PBE predicts that a silicon dopant on an indium site (site 3 of 4) in AlGaIn4As6 (P3m1) (1 in 12) (remark: doubtful: it includes the strain energy of another functional's geometry) has a substitutional energy of 0.67 eV.